formula	symmetry	theory	result
Cu<sub>2</sub>SiSeTe<sub>2</sub>	#36	MACE-MPA-0 (machine-learned potential)	volume 25 Å³/atom
La-Cu-Ga compound LaCu<sub>4</sub>Ga<sub>6</sub>	#187	r²SCAN	density of states within about 0.4 eV of the Fermi level 0.305 states/eV per atom